## Li₂AgSn in No. 216, (110) face, 4.7 Å film
GGA-PBE results
work function: 3.76 eV